First-principles data

compound & space group & system & theory & remark & result \\
\hline
Sc2GeSe4 & R3m & As substituting for Se (site 1 of 4), 1 in 16 & r2SCAN+rVV10 & - & ΔE$_{sub}$ 1.2 eV \\
monoclinic Pb$_{3}$SSe$_{3}$Sn & No. 8 & (0 1 0) slab, slab thickness = 4.2 Å & r2SCAN meta-GGA & - & computed band-gap energy 1.7 eV \\
B2 InPd & - & Bi$_\text{Pd}$, site fraction 1/16 & optB88-vdW & - & D(E) averaged from about 0.4 eV below to about 0.4 eV above E$_{F}$ 0.325 states/eV per atom \\
tetragonal MgMnSc$_{2}$ & No. 123 & - & DFT (PBEsol) & - & lattice parameter a 3.153 Å; c-axis length 7.745 Å \\
monoclinic HfNiSi$_{2}$ & No. 11 & - & DFT (PBEsol) & - & cell volume per atom 14 Å3/atom \\
TiTaMoAl & P4mm & (110) surface, 9.2 Å film & DFT (PBEsol) & - & surface energy γ 2.4 J m-2 \\
hexagonal Bi$_{2}$CuZr$_{6}$ & No. 189 & - & HSE12s+SOC & - & D(E) averaged from about 0.4 eV below to about 0.4 eV above E$_{F}$ 0.639 states/eV per atom \\
trigonal Hf$_{2}$N$_{4}$TiZr & No. 156 & (11$\bar{2}$0) slab, slab thickness = 7.7 Å & DFT (PBEsol) & - & work function φ 3.9 eV \\
tetragonal AgLaO & No. 129 & Au$_\text{Ag}$, site fraction 1/8 & DFT (PBEsol) & - & computed E$_{LUMO}$ − E$_{HOMO}$ 0.000 eV \\
TaV2Si6 & C222 & (001) surface, 19.2 Å film & r2SCAN+SOC & - & computed band-gap energy 0.0 eV \\
monoclinic Cd$_{3}$HgTe$_{7}$Zn$_{3}$ & No. 8 & In$_\text{Zn}$ (site 2 of 3), site fraction 1/9 & HSE06 hybrid DFT & - & computed widest DOS gap near the Fermi level E$_{F}$ 1.211 eV; computed E$_{LUMO}$ − E$_{HOMO}$ 0.000 eV \\
rhombohedral CaSb$_{2}$Ti & No. 160 & Ag$_\text{Ca}$, site fraction 1/7 & HSE06 hybrid DFT & - & D(E) averaged from about 0.4 eV below to about 0.4 eV above E$_{F}$ 0.271 states/eV per atom \\
monoclinic Bi$_{2}$Ga$_{2}$Sb$_{2}$Te$_{9}$ & No. 12 & 2D form, thickness of 2 layers & r2SCAN+rVV10 & - & mean nearest-neighbour (NN) spacing 2.874 Å; thickness d from the bottommost to the topmost atom 18.22 Å; average interlayer spacing 10.45 Å \\
rhombohedral CsLaTe$_{2}$ & No. 160 & (11$\bar{2}$0) slab, slab thickness = 11.7 Å & PBEsol+D3(BJ) & doubtful: it includes the strain energy of another functional's geometry & surface energy γ 0.7 J m-2 \\
tetragonal AgIn$_{2}$NaTe$_{4}$ & No. 121 & - & r2SCAN+rVV10 & - & computed band-gap energy 0.7 eV \\
CrNi7 & P-6m2 & - & PBEsol+DMFT & - & largest screened d-shell local moment in the paramagnetic phase 1.842 Bohr magnetons; highest instantaneous on-site magnetic moment of the d electrons 2.708 Bohr magnetons \\